Computed values

SnSiGeO6 (P1) by PBE+D3(BJ) (remark: doubtful: it includes the strain energy of another functional's geometry) → energy of mixing ΔE_mix (reference states: SnGe2O6 and SnSi2O6, both in space group C2) 4.482 meV per atom